Calculated properties

Formula; Case; Functional; Remark; O 1s core-electron binding energy (CEBE) relative to vacuum after calibration to a single measured line [eV]; O 1s relative binding energy (substrate line set to zero) [eV]; Initial-state contribution to the substrate-referenced oxygen 1s binding-energy shift [eV]; O 1s XPS shift due to final-state effects, measured from the substrate's own peak [eV]
SiO2 (amorphous, 4.1 surface OH per nm²); "surface O atom (bonded to H and Si; donating an H bond to O; level with the surface's top heavy atom; one of 2 alike)"; r²SCAN ΔSCF on r²SCAN+rVV10 geometries; "its lab check passed, but had no case like this; one small patch, and a learned potential made the glass; the surface is metastable, as it has a lower form"; 537.80; -0.41; -1.01; 0.60